amorphous As2Se3 network, reaction As-As + H2 → As-H + H-As of one molecule with one As-As bond, at one 2.54 Å bond picked for a low product, with the attacked As bonded to 2 Se and 1 As, and the leaving As to 2 Se and 1 As at angles of 84° and 114° to the bond
functional: r²SCAN+rVV10
remark: not checked against measurements; a learned potential made the glass
energy of the pre-reaction complex relative to the gas-phase molecule and the bare glass: 0.07 eV

TaB2 [P6/mmm], interstitial vanadium atom
functional: RPBE on r²SCAN geometries
remark: not checked against measurements; it pushes an atom of B off its site
solution energy of V relative to bulk V: 7.33 eV

Ga-Zn-O in the amorphous phase (Ga:Zn at. ratio 1:1), Ga atom (bonded to 4 O; 3.35 Å from the defect) at an O vacancy (charge +2; the missing O was bonded to 2 Ga and 1 Zn; nearest metals Ga at 1.8 Å, Zn at 2.5 Å, Ga at 2.6 Å, Ga at 2.7 Å and Ga at 3.4 Å)
functional: LAK on r²SCAN geometries
remark: such values missed their lab check; a learned potential made the glass; includes a lasting rearrangement of the glass; the sign means little, as η is near 1
⁷¹Ga C_Q: -18.4 MHz

In-Ga-O in the amorphous phase (In:Ga at. ratio 2:1), O atom (bonded to 3 In and 1 Ga; 2.36 Å from the defect) at an O vacancy holding two H (charge +2; as one H on metal and a hydroxyl; the missing O was bonded to 2 In and 1 Ga; nearest metals Ga at 1.9 Å, In at 2.2 Å, In at 2.2 Å, In at 3.4 Å and In at 3.7 Å)
functional: r²SCAN
remark: such values missed their lab check; a learned potential made the glass
¹⁷O quadrupole coupling C_Q (eQV_zz/h): 2.18 MHz
quadrupole asymmetry parameter η: 0.86

amorphous HfO2 with 6.7 F atoms/nm², surface Hf atom (bonded to 3 O and 3 F, and to S of the adsorbate; 2.7 Å below the adsorbate-free surface's top heavy atom) beside intact adsorbed H2S, adsorbate coverage of 0.84 per nm²
functional: r²SCAN+rVV10
remark: one small patch, and a learned potential made the glass; the surface is metastable, as it has a lower form
min. Hf-O bond distance: 1.96 Å
longest Hf–O bond: 2.03 Å
min. Hf-F bond distance: 2.21 Å
longest Hf–F bond: 2.27 Å
Hf–S bond length to the adsorbate: 2.80 Å

SiMe4 adsorbed on hydroxylated β-Ga2O3(010), with 5.8 terminal OH and 5.8 bridging OH per nm², coverage 0.73 per nm², intact
functional: r²SCAN+rVV10
remark: not checked against measurements
E_slab+ads − E_slab − E_ads,free: -0.52 eV

oxygen vacancy close to the interface between amorphous Al2O3 and (-201) β-Ga2O3, distance to interface 1 = 1.1 Å, in a-Al2O3, Al coordination number 3
functional: HSE06
remark: one site in one model; not converged with the cell's size; a lower structure may be missing; this method missed its lab check
thermodynamic transition level ε(+2/0) relative to the β-Ga2O3 VBM: 3.57 eV
transition level below conduction band of β-Ga2O3 (+2/0): 0.63 eV
+2/0 trap level above the valence band edge of amorphous Al2O3: 2.89 eV
depth of the (+2/0) defect level below the conduction band edge of amorphous Al2O3: 2.55 eV

NH2 on GaN(10-10) with every top Ga capped by one OH and every top N capped by one H, non-dissociative adsorption, θ = 1.01 nm⁻²
functional: r²SCAN+rVV10
Bader charge on the adsorbate (net, positive for electron loss): -0.01 e
change in vacuum level on adsorption: -0.13 eV
size of the Hirshfeld-partitioned spin moment on the adsorbed species: 0.94 Bohr magnetons

single Na atom adsorbed on monolayer WSe2
functional: HSE06//r²SCAN+rVV10
remark: the same calculation in r2SCAN+rVV10 missed its lab check on barriers
adatom migration barrier for hopping in the most favorable direction: 0.061 eV

amorphous Si4O5N2 network, reaction Si-N + H2 → Si-H + H-N of one molecule with one Si-N bond, one representative scissile bond of 1.73 Å making angles of 131° and 131° at N, first shells: 2 O and 2 N around the attacked Si, 3 Si around the leaving N
functional: PBE0-D3(BJ) on r²SCAN+rVV10 geometries
remark: a learned potential made the glass; the attacked bond doesn't fully break; a higher saddle may lie on the way
calculated Γ-point band gap of the cell at the transition state: 5.68 eV

corundum (Al2O3), interstitial silver atom, charge state +2, total spin 1/2, approximate point group Ci (-1)
functional: PBEsol on HSE06 geometries
combined contribution of all silver atoms to the net spin magnetisation: 0.41 electrons
combined contribution of all aluminum atoms to the net spin magnetisation: 0.00 electrons
combined contribution of all oxygen atoms to the net spin magnetisation: 0.59 electrons

GaSb, antisite antimony on the gallium sublattice, charge 0, atom: Sb with 4 Sb at 2.90 to 2.93 Å, part of the defect
functional: r²SCAN ΔSCF
remark: such values missed their lab check, which had only other elements; one k-point can split like atoms by about 0.3 eV; less sure, as charge may have moved towards the hole
change in antimony 3d binding energy from its perfect-crystal value: 0.31 eV
final-state contribution to the Sb 3d core-level shift relative to the perfect crystal: -0.17 eV

surface reaction TiCl4* + SiCl3* → TiCl3* + SiCl4* on an Si/Ti-terminated (131) slab of the C54 polymorph of TiSi2 (axes a < b < c)
functional: rev-vdW-DF2
remark: further bonds break past the saddle
Ti-Cl separation at the saddle point for the dissociating bond: 3.59 Å
Cl–Si distance in the transition state, forming bond: 2.53 Å
absolute value of the transition-state imaginary frequency, frozen slab: 33 cm^-1
net adsorbate charge at the transition state from Bader analysis: -1.14 e
ZPE(TS) − ZPE(reactant state): 0.00 eV

diffusion of the pair of substitutional Zn and a vacancy on Al sites along the Σ5 (310)[001] symmetric tilt grain boundary in L12 Al3Sc
functional: RPBE
remark: not checked against measurements
Em along [001]: 0.95 eV
Em along [1-30]: 1.95 eV
excess migration barrier over bulk for the easiest direction: 0.02 eV
migration barrier in the easiest direction minus the bulk's, plus the segregation energy: -1.11 eV

In-Ga-O in the amorphous phase (In:Ga at. ratio 1:5), In atom (bonded to 6 O; 3.70 Å from the defect) at an O vacancy with one H 3.2 Å away (charge -1; as H on metal; the missing O was bonded to 3 Ga; the metals nearest to the vacant site are Ga at 1.6 Å, In at 1.8 Å, Ga at 2.1 Å, Ga at 3.1 Å and Ga at 3.4 Å)
functional: r²SCAN
remark: such values missed their lab check, which had only other elements; a learned potential made the glass; metals trap two of the electrons, and in HSE06 such forms are almost never as stable as charge +1; the sign means little, as η is near 1
¹¹⁵In nuclear quadrupole coupling constant (C_Q): 221 MHz
quadrupole asymmetry parameter η: 0.93

monoclinic β-Ga2O3 (C2/m) with 4.17% of the Ga atoms replaced by Se (1.6×10²¹ cm⁻³), periodic neutral impurity centers of C1h symmetry, 4 O in the first coordination shell, pristine r2SCAN lattice vectors, non-SOC calculation
functional: r²SCAN
remark: not checked against measurements; another form is close in energy, and other methods may prefer it
doping-induced shift of the lowest level of the split conduction band edge (minority spin): -2.338 eV
weight of the conduction band minimum (CBM) state in its lowest split level, minority spin: 15 %
change in energy with doping of the next-to-lowest level split from the bottom of the conduction band, for minority spin: 0.294 eV
spectral weight of the next-to-lowest minority-spin level formed by the splitting of the bottom of the conduction band: 79 %

rhombohedral perovskite LaAlO3, magnesium replacing aluminum next to nitrogen replacing oxygen, charge +4, C1 symmetry, local vibrational mode: the 3rd highest of 4 found about its light atoms, mostly of atoms other than the defect's N and Mg
functional: PBEsol at r²SCAN's lattice
remark: its lab check passed, but had no case like this
harmonic vibrational frequency: 794 cm^-1

a-InGaZnO (In:Ga:Zn = 5:1:3), In atom (bonded to 5 O; 3.67 Å from the defect) at an O vacancy (charge +2; the missing O was bonded to 2 In and 1 Ga; nearest metals In at 1.4 Å, In at 2.5 Å, Zn at 2.9 Å, Ga at 3.0 Å and Zn at 3.3 Å)
functional: HSE06 on r²SCAN geometries
remark: such values missed their lab check, which had only other elements; a learned potential made the glass; includes a lasting rearrangement of the glass
¹¹⁵In nuclear quadrupole coupling constant (C_Q): 258 MHz

Co substituting for Si at the coincidence interface of tetragonal MoSi2(110) with Ti-terminated TiN(111), one solute atom per 0.71 nm², matched at 4:9 surface cells, rotated by 0.1°, TiN strained by 0.9% and 0.6%
functional: r²SCAN
remark: this method missed its lab check; an idealized interface, with no sites tried inside the TiN; the conductor would break within itself first
Δ(2γ_int) per solute atom in the Rice-Wang model, solute on the TiN fracture surface (negative = embrittling): 0.76 eV
ΔW_sep/A, solute on the TiN fracture surface: 0.17 J/m²

the gas-phase protolysis TaF4I + HI → TaF3I2 + HF
functional: ωB97M-V//ωB97X-D3(BJ)
remark: this method missed its lab check on activation energies; the saddle lies below the separated products
activation enthalpy at 298 K relative to the separated reactants on the singlet surface: 37.7 kJ/mol

a-InGaZnO (In:Ga:Zn = 1:1:4), H atom (neighbours In at 1.78 Å (which has 4 O), In at 2.12 Å (4 O), Zn at 2.19 Å (4 O); nearest O at 2.26 and 2.66 Å) at an O vacancy with one H 2.5 Å away (charge 0; as H on metal; the missing O was bonded to 1 In, 1 Ga and 2 Zn; the metals nearest to the vacant site are Ga at 1.8 Å, Zn at 2.1 Å, In at 2.4 Å, Zn at 2.5 Å and Ga at 3.3 Å)
functional: r²SCAN
remark: not checked against measurements; a learned potential made the glass; this form is never the stable one in HSE06
isotropic part of the ¹H hyperfine tensor: 41.3 MHz
A_min(¹H) (hyperfine principal value of smallest magnitude): 39.7 MHz
principal value of A(¹H) with the second-largest magnitude: 40.0 MHz
principal hyperfine parameter Aii of ¹H (largest in magnitude): 44.3 MHz

amorphous SiO2 with 4.1 OH/nm², band of the bend of CH bonded to two C and Hf (the 2nd highest in wavenumber of 6 such; one mode per cell) at the reacting site after the step O-H* + (O)2Hf(C5H5)(NMe2)* → (O)3Hf(C5H5)* + HNMe2 (earlier: HfCp(NMe2)3 binds at O-H and loses NMe2 as HNMe2, then the grafted group loses NMe2 as HNMe2 to another O-H), simulation cell of 1.5 nm²
functional: rev-vdW-DF2
remark: not checked against measurements; one small patch, and a learned potential made the glass; the product may have lower forms
infrared intensity per cell for polarization perpendicular to the surface: 0.1 km/mol

a shorted capacitor of polar (Pca21) Hf0.5Zr0.5O2 (111) between Pt(111) electrodes, 6 cation planes thick, ordered alloy, fcc Pt strained to fit the film, abrupt single-domain model, polarization counted from cubic fluorite, with 1/2 O removed and 1/2 N added for each outermost cation at its top interface, polarized toward the top interface, planes counted from the interface that the polarization points away from
functional: r²SCAN+rVV10
remark: not checked against measurements; an electrode reconstructed
Bader charge averaged over the cations in cation plane 1: 2.62 e
Bader charge averaged over the cations in cation plane 2: 2.67 e
Bader charge averaged over the cations in cation plane 3: 2.67 e
Bader charge averaged over the cations in cation plane 4: 2.67 e
Bader charge averaged over the cations in cation plane 5: 2.67 e
Bader charge averaged over the cations in cation plane 6: 2.53 e

bilayer of a-Al2O3 on top of a-In3GaZn2O8, Ga atom (bonded to 5 O at 1.85 to 2.14 Å; 3.0 Å from the defect's centre; 6.2 Å into the amorphous In3GaZn2O8 from the interface) at an O vacancy (charge +2; 6.8 Å into the amorphous In3GaZn2O8 from the interface) in a stack
functional: HSE06 ΔSCF
remark: atoms' shifts narrowly missed their lab check; one small model of the interface; includes a wider rearrangement of the stack; an unsure alignment
Ga 2p core-electron binding energy shift (ΔCEBE), zeroed at the interior average of the amorphous In3GaZn2O8 film without the defect: 0.22 eV

clean Ru(0001), band of the C-H stretch of CH bonded to two C (one mode per cell) at the reacting site before the step C5H5* + H* → CpH (earlier: CpH dissociates at a bond to H), simulation cell of 1.0 nm²
functional: rev-vdW-DF2
remark: not checked against measurements
infrared intensity per cell for polarization perpendicular to the surface: 0.7 km/mol

reaction Rh(MeCp)(chd)* → Rh(MeCp)* + chd* on Rh(100), chd: 1,3-cyclohexadiene
functional: harmonic transition-state theory on RPBE//rev-vdW-DF2
remark: the path may rise further; only an estimate, as no saddle converged
log10 of the reactive sticking coefficient at 300 °C: -15.2

NiSi(010) (clean surface, Pnma indexing, b = shortest axis), O atom (bonded to C and Ti) of intact adsorbed Ti(OMe)4, adsorbate coverage of 0.89 per nm²
functional: r²SCAN+rVV10
remark: the thin slab distorts; the surface is metastable, as it has a lower form; partly dissociated, with a bond stretched by over 18%
d(O–C): 1.41 Å
d(O–Ti): 1.77 Å
vertical position with respect to the top non-H surface atom prior to adsorption: 3.1 Å

the sublimation Mg2(C9H21Si2)4(s) → Mg2(C9H21Si2)4(g) (C9H21Si2 has SMILES C[Si](C)(C)C=C[CH-][Si](C)(C)C), molecular crystal, space group P21, 2 formula units per primitive cell
functional: rev-vdW-DF2
remark: this method missed its lab check on differences between like compounds; this functional's sublimation energies depend on the pseudopotentials
electronic sublimation energy (no vibrational corrections): 206.7 kJ/mol
sublimation enthalpy at 298 K from the static energy with a −2RT correction: 201.7 kJ/mol
static sublimation energy without molecular relaxation: 224.4 kJ/mol
molecular relaxation energy (gas-phase minimum minus isolated molecule at its crystal geometry): -17.7 kJ/mol

V2N [P-31m], interstitial iridium atom
functional: PBEsol on r²SCAN geometries
remark: not checked against measurements
solution energy of Ir relative to bulk Ir: 4.78 eV

VN [P-6m2], beryllium diffusion via vacancies, replacing vanadium, with a vanadium-site vacancy as its partner
functional: PBEsol on r²SCAN geometries
remark: the same calculation in r2SCAN missed its lab check; a structure wasn't relaxed in its final electronic state
Q at fixed vacancy concentration: 1.58 eV

Si2H6 adsorbed on Si-terminated PtSi(011) (axes b < a < c) precovered with 4.4 PF3 per nm², A = 1.58 nm²
functional: RPBE//rev-vdW-DF2
remark: the same calculation in rev-vdW-DF2 missed its lab check on clean surfaces; the layer rearranges into a lower form than its reference; the search may have missed a lower arrangement of the layer
chemisorption or physisorption energy (negative if bound): 0.19 eV
ΔE_ads relative to the clean surface (positive = weaker adsorption): -0.03 eV

clean Cu(111), O atom (bonded to C and Ti, and to Cu of the surface; one of 2 alike) of intact adsorbed Ti(OMe)4, adsorbate coverage of 1.14 per nm²
functional: r²SCAN ΔSCF on r²SCAN+rVV10 geometries
remark: its lab check passed, but had no case like this
O 1s BE (vs. EF, one-point calibration to experiment): 531.63 eV